1. K-Na-Ni-Ga compound K$_2$Na$_6$Ni$_3$Ga$_4$ (P$\bar{3}$m1, no. 164): r2SCAN+rVV10, for the best-conducting or the mean polarisation (remark: above a zero of ε1 at 3.74 eV that is too damped to count) lowest plasmon excitation energy (polarization-averaged or polarized along the best-conducting direction) 5.59 eV
2. Li-Zn-Ga compound Li$_3$ZnGa$_2$ (I4$_1$/amd, no. 141): r2SCAN, for the best-conducting or the mean polarisation lowest plasmon excitation energy (polarization-averaged or polarized along the best-conducting direction) 1.82 eV
3. Cu-Zn-Ga compound Cu$_5$Zn$_4$Ga (R$\bar{3}$m, no. 166): r2SCAN, for the best-conducting or the mean polarisation lowest plasmon excitation energy (polarization-averaged or polarized along the best-conducting direction) 14.05 eV
4. Nb-Ga-Sn compound Nb$_5$GaSn$_2$ (I4/mcm, no. 140): r2SCAN, for the best-conducting or the mean polarisation (remark: above a zero of ε1 at 2.07 eV that is too damped to count) lowest plasmon excitation energy (polarization-averaged or polarized along the best-conducting direction) 19.62 eV
5. CaScMg6B4 (P3m1): r2SCAN, for the best-conducting or the mean polarisation lowest plasmon excitation energy (polarization-averaged or polarized along the best-conducting direction) 6.53 eV
6. Pt-Zn-Sn compound PtZnSn (R$\bar{3}$m, no. 166): r2SCAN+rVV10, for the best-conducting or the mean polarisation (remark: above a zero of ε1 at 2.92 eV that is too damped to count) lowest plasmon excitation energy (polarization-averaged or polarized along the best-conducting direction) 14.59 eV
7. BaZnSi (barium zinc silicide) (P6$_3$/mmc, no. 194): r2SCAN+rVV10, for the best-conducting or the mean polarisation lowest plasmon excitation energy (polarization-averaged or polarized along the best-conducting direction) 10.81 eV
8. TaCoP (tantalum cobalt phosphide) (Pnma, no. 62), wavelength: 633, thickness: 10: r2SCAN, for the best-conducting or the mean polarisation (remark: above a zero of ε1 at 0.37 eV that is too damped to count) lowest plasmon excitation energy (polarization-averaged or polarized along the best-conducting direction) 23.46 eV
9. Pd-Hg-In compound Pd$_4$HgIn$_3$ (Im$\bar{3}$m, no. 229), wavelength: 800, thickness: 10: PBEsol, for the best-conducting or the mean polarisation lowest plasmon excitation energy (polarization-averaged or polarized along the best-conducting direction) 10.91 eV
10. Ca3Pt2AuAs3 (P-6m2), wavelength: 633, thickness: 10: r2SCAN+rVV10, for the best-conducting or the mean polarisation lowest plasmon excitation energy (polarization-averaged or polarized along the best-conducting direction) 13.64 eV
11. Na-In-Sn compound Na$_2$InSn (P$\bar{3}$m1, no. 164): r2SCAN+rVV10, for the best-conducting or the mean polarisation lowest plasmon excitation energy (polarization-averaged or polarized along the best-conducting direction) 10.87 eV
12. BaPd2Si2 (I4/mmm): r2SCAN, for the best-conducting or the mean polarisation lowest plasmon excitation energy (polarization-averaged or polarized along the best-conducting direction) 11.90 eV
13. Ca-Rh-In compound CaRhIn$_2$ (Cmcm, no. 63): r2SCAN, for the best-conducting or the mean polarisation (remark: above a zero of ε1 at 2.57 eV that is too damped to count) lowest plasmon excitation energy (polarization-averaged or polarized along the best-conducting direction) 12.08 eV
14. Ca-Mg-Cd compound CaMg$_2$Cd$_2$ (P4/mbm, no. 127), wavelength: 633, thickness: 10: PBE, for the best-conducting or the mean polarisation lowest plasmon excitation energy (polarization-averaged or polarized along the best-conducting direction) 8.72 eV
15. Au$_3$GaSb$_2$ (gold gallium antimonide) (P$\bar{6}$2m, no. 189): r2SCAN+rVV10, for the best-conducting or the mean polarisation lowest plasmon excitation energy (polarization-averaged or polarized along the best-conducting direction) 12.22 eV
16. CaPd$_2$Ge$_2$ (calcium palladium germanide) (I4/mmm, no. 139): r2SCAN, for the best-conducting or the mean polarisation lowest plasmon excitation energy (polarization-averaged or polarized along the best-conducting direction) 14.46 eV
17. Sr-Mg-Pd compound SrMgPd (Pnma, no. 62): r2SCAN, for the best-conducting or the mean polarisation lowest plasmon excitation energy (polarization-averaged or polarized along the best-conducting direction) 6.97 eV
18. Cs$_2$Ag$_3$Cl (cesium silver chloride) (P$\bar{3}$m1, no. 164), wavelength: 633, thickness: 10: r2SCAN, for the best-conducting or the mean polarisation lowest plasmon excitation energy (polarization-averaged or polarized along the best-conducting direction) 2.91 eV, photon energy for an interband contribution of 1 to the imaginary permittivity (light polarized along the best-conducting direction or polarization-averaged) 0.49 eV
19. Sr-Pd-Cd compound Sr$_6$PdCd$_2$ (P$\bar{6}$2m, no. 189): r2SCAN, for the best-conducting or the mean polarisation lowest plasmon excitation energy (polarization-averaged or polarized along the best-conducting direction) 8.48 eV
20. CaAu6Ge2 (P4/mmm): r2SCAN, for the best-conducting or the mean polarisation (remark: above a zero of ε1 at 1.62 eV that is too damped to count) lowest plasmon excitation energy (polarization-averaged or polarized along the best-conducting direction) 11.03 eV
21. BaPt$_2$B (barium platinum boride) (P4/mbm, no. 127), wavelength: 633, thickness: 10: PBEsol, for the best-conducting or the mean polarisation lowest plasmon excitation energy (polarization-averaged or polarized along the best-conducting direction) 0.91 eV
22. Mg-Cu-Al compound MgCu$_2$Al (Fm$\bar{3}$m, no. 225): r2SCAN, for the best-conducting or the mean polarisation (remark: above a zero of ε1 at 1.61 eV that is too damped to count) lowest plasmon excitation energy (polarization-averaged or polarized along the best-conducting direction) 15.03 eV
23. Ba-Mg-In compound BaMg$_2$In$_2$ (I4/mmm, no. 139): r2SCAN+rVV10, for the best-conducting or the mean polarisation (remark: above a zero of ε1 at 1.39 eV that is too damped to count) lowest plasmon excitation energy (polarization-averaged or polarized along the best-conducting direction) 10.32 eV
24. Hf4NiP2Te2 (P-3m1): r2SCAN+rVV10, for the best-conducting or the mean polarisation lowest plasmon excitation energy (polarization-averaged or polarized along the best-conducting direction) 18.73 eV
25. Na$_9$Ga$_{25}$N$_{25}$ (sodium gallium nitride) (P3m1, no. 156), wavelength: 1064, thickness: 10: PBEsol, for the best-conducting or the mean polarisation lowest plasmon excitation energy (polarization-averaged or polarized along the best-conducting direction) 1.54 eV
26. Na-Sr-Hg compound NaSrHg$_2$ (P4/nmm, no. 129): r2SCAN, for the best-conducting or the mean polarisation lowest plasmon excitation energy (polarization-averaged or polarized along the best-conducting direction) 6.78 eV
27. Ru-Ir-Be compound RuIrBe$_2$ (Fm$\bar{3}$m, no. 225): r2SCAN, for the best-conducting or the mean polarisation (remark: above a zero of ε1 at 3.03 eV that is too damped to count) lowest plasmon excitation energy (polarization-averaged or polarized along the best-conducting direction) 7.19 eV
28. NaSc₄Se₅ (R3̄m): r2SCAN+rVV10, for the best-conducting or the mean polarisation lowest plasmon excitation energy (polarization-averaged or polarized along the best-conducting direction) 1.78 eV
29. Ra-Ba-Pt compound RaBaPt (R3m, no. 160), wavelength: 633, thickness: 10: r2SCAN, for the best-conducting or the mean polarisation (remark: above a zero of ε1 at 2.13 eV that is too damped to count) lowest plasmon excitation energy (polarization-averaged or polarized along the best-conducting direction) 6.36 eV
30. Cs-Au-Zn compound CsAu$_2$Zn (R$\bar{3}$m, no. 166): r2SCAN, for the best-conducting or the mean polarisation lowest plasmon excitation energy (polarization-averaged or polarized along the best-conducting direction) 6.38 eV
31. Na-Cd-In compound NaCdIn$_2$ (R$\bar{3}$m, no. 166): r2SCAN+rVV10, for the best-conducting or the mean polarisation lowest plasmon excitation energy (polarization-averaged or polarized along the best-conducting direction) 10.39 eV
32. Cs-K-Au compound CsKAu (C2/m, no. 12): r2SCAN, for the best-conducting or the mean polarisation lowest plasmon excitation energy (polarization-averaged or polarized along the best-conducting direction) 1.88 eV